Substitutional Br on the Sb site in zinc-blende GaSb was studied in HSE06 (remark: an unsure finite-size correction), where its zero phonon line (hole capture at charge +1) equals 0.57 eV, its relaxation energy (hole capture at charge +1) equals 0.15 eV, its mean phonon energy (hole capture at charge +1) equals 18 meV, its lower bound on the Huang Rhys factor (hole capture at charge +1) equals 8.5, its classical barrier to nonradiative capture (hole capture at charge +1) equals 0.29 eV and its emission peak if radiative (hole capture at charge +1) equals 0.42 eV. Within HSE06, substitutional Rh on the As site in alpha-As2Se3 (4e Wyckoff site, 3 Se neighbours, mean distance 2.42 Å) is found to have a zero phonon line (hole capture at charge -1) of 1.49 eV, a relaxation energy (hole capture at charge -1) of 0.31 eV, a mean phonon energy (hole capture at charge -1) of 22 meV, a lower bound on the Huang Rhys factor (hole capture at charge -1) of 14.2, a classical barrier to nonradiative capture (hole capture at charge -1) of 1.11 eV and an emission peak if radiative (hole capture at charge -1) of 1.18 eV. Sb on Mg's site in MgZn7Se8 in F-43m (an ordered alloy) was studied in DD-RSH-CAM, where its zero phonon line (electron capture at charge +2) equals 2.28 eV, its relaxation energy (electron capture at charge +2) equals 0.45 eV, its mean phonon energy (electron capture at charge +2) equals 25 meV, its lower bound on the Huang Rhys factor (electron capture at charge +2) equals 18.2, its classical barrier to nonradiative capture (electron capture at charge +2) equals 1.86 eV and its emission peak if radiative (electron capture at charge +2) equals 1.83 eV. Within r2SCAN with HSE06 band edges, Rh on Ca's site in CaF2 in Fm-3m is found to have a zero phonon line (hole capture at charge -1) of 6.37 eV, a relaxation energy (hole capture at charge -1) of 1.77 eV, a mean phonon energy (hole capture at charge -1) of 39 meV, a lower bound on the Huang Rhys factor (hole capture at charge -1) of 45.3, a classical barrier to nonradiative capture (hole capture at charge -1) of 3.00 eV and an emission width at 300 K (hole capture at charge -1) of 0.77 eV. Ru at an interstitial site in zinc-blende ZnS was studied in DD-RSH-CAM (remark: a lower state may be missing; this method missed its lab check on levels), where its zero phonon line (electron capture at charge +2) equals 2.41 eV, its relaxation energy (electron capture at charge +2) equals 0.64 eV, its mean phonon energy (electron capture at charge +2) equals 30 meV, its lower bound on the Huang Rhys factor (electron capture at charge +2) equals 21.0, its classical barrier to nonradiative capture (electron capture at charge +2) equals 1.23 eV and its emission peak if radiative (electron capture at charge +2) equals 1.77 eV. N at an interstitial site in cubic Sc2O3 was studied in r2SCAN with HSE06 band edges (remark: a lower state may be missing), where its zero phonon line (electron capture at charge 0) equals 2.93 eV, its relaxation energy (electron capture at charge 0) equals 1.10 eV, its mean phonon energy (electron capture at charge 0) equals 94 meV, its lower bound on the Huang Rhys factor (electron capture at charge 0) equals 11.7, its classical barrier to nonradiative capture (electron capture at charge 0) equals 0.76 eV and its emission width at 300 K (electron capture at charge 0) equals 0.78 eV. Within HSE06, substitutional Li on the B site in cubic BN in F-43m, #216 is found to have a zero phonon line (electron capture at charge -1) of 4.08 eV, a relaxation energy (electron capture at charge -1) of 0.51 eV, a mean phonon energy (electron capture at charge -1) of 137 meV, a lower bound on the Huang Rhys factor (electron capture at charge -1) of 3.7, a classical barrier to nonradiative capture (electron capture at charge -1) of 6.32 eV and an emission peak if radiative (electron capture at charge -1) of 3.58 eV. Within DD-RSH-CAM, substitutional Sb on the Se site in cubic MgZn3Se4 in P-43m, #215 (ordered alloy) (remark: this method missed its lab check on levels) is found to have a zero phonon line (electron capture at charge 0) of 1.70 eV, a relaxation energy (electron capture at charge 0) of 0.54 eV, a mean phonon energy (electron capture at charge 0) of 27 meV, a lower bound on the Huang Rhys factor (electron capture at charge 0) of 20.2, a classical barrier to nonradiative capture (electron capture at charge 0) of 0.63 eV and an emission peak if radiative (electron capture at charge 0) of 1.16 eV. Substitutional Sr on the Nb site in B-Nb2O5 in C2/c, #15 was studied in DD-RSH-CAM, where its zero phonon line (electron capture at charge 0) equals 2.45 eV, its relaxation energy (electron capture at charge 0) equals 1.49 eV, its mean phonon energy (electron capture at charge 0) equals 94 meV, its lower bound on the Huang Rhys factor (electron capture at charge 0) equals 15.9, its classical barrier to nonradiative capture (electron capture at charge 0) equals 0.15 eV and its emission peak if radiative (electron capture at charge 0) equals 0.96 eV. Ti at an interstitial site in 2H-MoSe2 was studied in r2SCAN+rVV10 with HSE06 band edges (remark: a lower state may be missing), where its zero phonon line (hole capture at charge +1) equals 0.94 eV, its relaxation energy (hole capture at charge +1) equals 0.07 eV and its emission width at 300 K (hole capture at charge +1) equals 0.14 eV. Substitutional Rh on the Nb site in ferroelectric LiNbO3 was studied in r2SCAN with HSE06 band edges, where its zero phonon line (hole capture at charge -2) equals 2.56 eV, its relaxation energy (hole capture at charge -2) equals 0.62 eV, its mean phonon energy (hole capture at charge -2) equals 87 meV, its lower bound on the Huang Rhys factor (hole capture at charge -2) equals 7.2, its classical barrier to nonradiative capture (hole capture at charge -2) equals 1.51 eV and its emission width at 300 K (hole capture at charge -2) equals 0.57 eV. Pt at an interstitial site in cubic SrTiO3 was studied in HSE06 (remark: a lower state may be missing; this method missed its lab check on levels), where its zero phonon line (electron capture at charge +3) equals 2.84 eV, its relaxation energy (electron capture at charge +3) equals 1.02 eV, its mean phonon energy (electron capture at charge +3) equals 78 meV, its lower bound on the Huang Rhys factor (electron capture at charge +3) equals 13.1, its classical barrier to nonradiative capture (electron capture at charge +3) equals 0.81 eV and its emission peak if radiative (electron capture at charge +3) equals 1.82 eV. Substitutional Pt on the Si site in hafnon (HfSiO4) was studied in HSE06, where its zero phonon line (electron capture at charge 0) equals 4.02 eV, its relaxation energy (electron capture at charge 0) equals 1.67 eV, its mean phonon energy (electron capture at charge 0) equals 68 meV, its lower bound on the Huang Rhys factor (electron capture at charge 0) equals 24.5, its classical barrier to nonradiative capture (electron capture at charge 0) equals 0.82 eV and its emission peak if radiative (electron capture at charge 0) equals 2.35 eV. Substitutional Ge on the Se site in orthorhombic Sb2Se3 in Pnma, #62 (Wyckoff 4c, CN = 3 (Sb), d_avg = 2.87 Å) was studied in r2SCAN+rVV10 with HSE06 band edges, where its zero phonon line (hole capture at charge +3) equals 0.75 eV, its relaxation energy (hole capture at charge +3) equals 0.41 eV, its mean phonon energy (hole capture at charge +3) equals 14 meV, its lower bound on the Huang Rhys factor (hole capture at charge +3) equals 29.3 and its classical barrier to nonradiative capture (hole capture at charge +3) equals 0.07 eV. Within HSE06, Pd at an interstitial site in MgAl2O4 spinel (remark: a lower state may be missing; this method missed its lab check on levels) is found to have a zero phonon line (hole capture at charge 0) of 4.06 eV, a relaxation energy (hole capture at charge 0) of 1.50 eV, a mean phonon energy (hole capture at charge 0) of 62 meV, a classical barrier to nonradiative capture (hole capture at charge 0) of 1.08 eV, an emission peak if radiative (hole capture at charge 0) of 2.55 eV and an emission width at 300 K (hole capture at charge 0) of 0.79 eV. Within HSE06, interstitial Ru in luzonite Ga3AlAs4 in P-43m (an ordered alloy) (remark: a lower state may be missing; this method missed its lab check on levels) is found to have a zero phonon line (electron capture at charge +1) of 0.97 eV, a relaxation energy (electron capture at charge +1) of 0.18 eV, a mean phonon energy (electron capture at charge +1) of 24 meV, a lower bound on the Huang Rhys factor (electron capture at charge +1) of 7.7, a classical barrier to nonradiative capture (electron capture at charge +1) of 0.86 eV and an emission peak if radiative (electron capture at charge +1) of 0.79 eV. Within r2SCAN with HSE06 band edges + a polaron self-interaction correction, substitutional Er on the Ge site in rutile GeO2 in P42/mnm, #136 (remark: this method missed its lab check on levels) is found to have a zero phonon line (electron capture at charge 0) of 3.01 eV, a relaxation energy (electron capture at charge 0) of 1.14 eV, a mean phonon energy (electron capture at charge 0) of 61 meV, a lower bound on the Huang Rhys factor (electron capture at charge 0) of 18.7, a classical barrier to nonradiative capture (electron capture at charge 0) of 0.77 eV and an emission width at 300 K (electron capture at charge 0) of 0.68 eV. Na on Al's site in InAl3As4 in P-43m (an ordered alloy) was studied in DD-RSH-CAM (remark: not converged with the cell's size), where its zero phonon line (electron capture at charge -1) equals 1.34 eV, its relaxation energy (electron capture at charge -1) equals 0.27 eV, its mean phonon energy (electron capture at charge -1) equals 26 meV, its lower bound on the Huang Rhys factor (electron capture at charge -1) equals 10.4, its classical barrier to nonradiative capture (electron capture at charge -1) equals 1.06 eV and its emission peak if radiative (electron capture at charge -1) equals 1.07 eV. B at an interstitial site in trigonal Te was studied in HSE06 (remark: an unsure finite-size correction; a lower state may be missing; a charge may not be stable; this method missed its lab check on levels), where its zero phonon line (electron capture at charge +1) equals 0.33 eV, its relaxation energy (electron capture at charge +1) equals 0.13 eV, its mean phonon energy (electron capture at charge +1) equals 25 meV, its classical barrier to nonradiative capture (electron capture at charge +1) equals 0.08 eV, its emission peak if radiative (electron capture at charge +1) equals 0.20 eV and its emission width at 300 K (electron capture at charge +1) equals 0.20 eV. Within DD-RSH-CAM, substitutional Ru on the Ge site in triclinic Ge4SeS3 in P-1, #2 (ordered compound, not a random alloy, Wyckoff site 2i, 3 × S at d_avg = 2.44 Å) (remark: a charge may not be stable) is found to have a zero phonon line (hole capture at charge -1) of 1.19 eV, a relaxation energy (hole capture at charge -1) of 0.45 eV, a mean phonon energy (hole capture at charge -1) of 20 meV, a lower bound on the Huang Rhys factor (hole capture at charge -1) of 21.8, a classical barrier to nonradiative capture (hole capture at charge -1) of 0.31 eV and an emission peak if radiative (hole capture at charge -1) of 0.74 eV. Substitutional K on the Cd site in cubic Mg3CdTe4 in P-43m, #215 (ordered alloy) was studied in r2SCAN+rVV10 with HSE06 band edges + a polaron self-interaction correction (remark: not converged with the cell's size; this method missed its lab check on levels), where its zero phonon line (electron capture at charge 0) equals 1.85 eV, its relaxation energy (electron capture at charge 0) equals 0.28 eV, its mean phonon energy (electron capture at charge 0) equals 24 meV, its classical barrier to nonradiative capture (electron capture at charge 0) equals 2.25 eV and its emission width at 300 K (electron capture at charge 0) equals 0.29 eV. Substitutional K on the Ga site in tetragonal GaAlSb2 in P-4m2, #115 (ordered alloy) was studied in HSE06 (remark: a charge may not be stable), where its zero phonon line (electron capture at charge -1) equals 0.55 eV, its relaxation energy (electron capture at charge -1) equals 0.28 eV, its mean phonon energy (electron capture at charge -1) equals 12 meV, its lower bound on the Huang Rhys factor (electron capture at charge -1) equals 23.5 and its classical barrier to nonradiative capture (electron capture at charge -1) equals 0.06 eV. Substitutional Mn on the Mg site in tetragonal MgZnSe2 in P-4m2, #115 (ordered alloy) was studied in r2SCAN+rVV10 with HSE06 band edges (remark: this method missed its lab check on levels), where its zero phonon line (electron capture at charge +1) equals 2.61 eV, its relaxation energy (electron capture at charge +1) equals 0.27 eV, its mean phonon energy (electron capture at charge +1) equals 25 meV, its lower bound on the Huang Rhys factor (electron capture at charge +1) equals 10.9, its classical barrier to nonradiative capture (electron capture at charge +1) equals 4.99 eV and its emission width at 300 K (electron capture at charge +1) equals 0.29 eV.